| formula | system | theory | remark | result |
|---|---|---|---|---|
| GaP | Si-for-Ga substitution adjacent to a N-for-P substitution (SiGa–NP), charge -1, atom: N with 1 Si at 1.72 Å and 2 Ga at 1.95 Å, part of the defect | r2SCAN ΔSCF | such values missed their lab check; one k-point can split like atoms by about 0.3 eV | ΔE_B(N 1s) relative to N_P (q = 0) -1.33 eV; N 1s initial-state CLS vs. N_P (q = 0) -1.61 eV; final-state relaxation contribution to the N 1s BE shift (reference: N on the P sublattice at charge 0) 0.28 eV |
| isolated C adatom on V(110) | - | GGA-PBEsol | - | distance to the closest V atom at the transition state for the easiest surface hop 1.87 Å; elevation above the unadsorbed surface's outermost atom at the activated state of the easiest hop -0.06 Å; q_Bader(TS), lowest-barrier hop -1.54 e; Hirshfeld spin moment (absolute value) of the diffusing adatom at the top of the lowest hopping barrier 0.00 μB |
| amorphous indium zinc oxide with an atomic In:Zn ratio of 5:1 | O atom (bonded to 3 In; to 4 In without the defect; 3.39 Å from the defect) at an O vacancy (charge +2; the missing O was bonded to 3 In and 1 Zn; nearest metals Zn at 1.3 Å, In at 2.3 Å, In at 2.4 Å, In at 2.9 Å and Zn at 3.2 Å) | LAK on r2SCAN geometries | such values missed their lab check; a learned potential made the glass; includes a lasting rearrangement of the glass | C_Q(¹⁷O) 2.88 MHz |
| AlN | O-for-N substitution adjacent to a C-for-N substitution (ON–CN), charge +1, spin 1/2, about C1 symmetry, nucleus: Al with 3 N at 1.87 to 1.91 Å and 1 C at 1.95 Å, 1.95 Å from the atom with the most spin | r2SCAN on HSE06 geometries | - | e²qQ/h of ²⁷Al 3.72 MHz; Voronoi spin population of the atom 0.025 electrons |
| splitting of CHCCCHCO* into co-products CHCCCH* and CO* on the (100) face of iridium | - | harmonic transition-state theory on r2SCAN+rVV10//rev-vdW-DF2 | the same calculation in rev-vdW-DF2 missed its lab check on barriers | decadic logarithm of the forward rate coefficient in s⁻¹ at 200 °C 10.0; decadic logarithm of the forward rate coefficient in s⁻¹ at 300 °C 10.6; decadic logarithm of the forward rate coefficient in s⁻¹ at 400 °C 11.0; log10 of the reverse rate coefficient in s⁻¹ per surface site at 300 °C, for unit coverages of the reacting species -2.4 |
| extra H atom at an interstitial site near the amorphous Al₂O₃/amorphous SiO₂ interface | amorphous SiO₂ layer, 0.7 Å away from interface 1, bonded to 1 oxygen when the charge is +1 and to 2 aluminum when it is -1 | TASK | one site in one model; its depth differs with its charge; the same calculation in HSE06 missed its lab check | thermodynamic transition level ε(+1/-1) relative to the valence band maximum of amorphous Al₂O₃ 2.85 eV |
| aqueous conversion of [Y(C6H4O7)(H2O)5]⁻ (dodecahedral, singlet, ligand bound by 1 alcohol O and 2 carboxyl O) to [Y(C6H5O7)(OH)(H2O)4]⁻ (dodecahedral, singlet, ligand bound by 1 alcohol OH and 2 carboxyl O, protonated at coordinated alcohol O) | balanced by liquid water; ligand, in any protonation state: citrate | LC-ωPBE-D3(BJ)/SMD//B3LYP-D4 with no outer waters | not checked against measurements | standard Gibbs energy change at 25 °C -2.2 kJ/mol |
| ZrO₂:Tb (18.8 cat%) in the monoclinic P21/c phase with compensating V_O on 4.69% of sites | zero pressure, one Zr₂₆Tb₆O₆₁ SQS | r2SCAN+rVV10 | - | density 6.176 g/cc; ω_eff of the polar phonons 333 cm^-1 |